First-principles data

Compound	System	Method	Remark	¹⁷O C_Q [MHz]
amorphous InGaZnO4	O atom (bonded to 2 In, 1 Ga and 1 Zn; to 1 In, 1 Ga and 1 Zn without the defect; 3.54 Å from the defect) at interstitial H (charge -1; as a hydroxyl; nearest metals Ga at 2.4 Å, In at 2.5 Å, In at 2.7 Å, In at 2.9 Å and In at 3.1 Å)	LAK on r2SCAN geometries	such values missed their lab check; a learned potential made the glass; metals trap two of the electrons, and in HSE06 such forms are almost never as stable as charge +1; includes a lasting rearrangement of the glass; the sign means little, as η is near 1	-2.94